DFT results

monoclinic hafnium(IV) oxide, silicon-niobium pair (Si_Hf–Nb_Hf), charge -1, spin 1, about C1 symmetry, nucleus: Hf with 7 O at 2.04 to 2.27 Å, 3.3 Å from the atom with the most spin
functional: DFT-HSE06
remark: hardly checked against measurements for such a metal; the isotropic part lacks core polarization
smallest-magnitude principal value of the ¹⁷⁷Hf hyperfine tensor: 3.57 MHz
principal component of A(¹⁷⁷Hf) with the second-largest magnitude: 3.90 MHz
largest-magnitude principal value of the ¹⁷⁷Hf hyperfine tensor: 4.21 MHz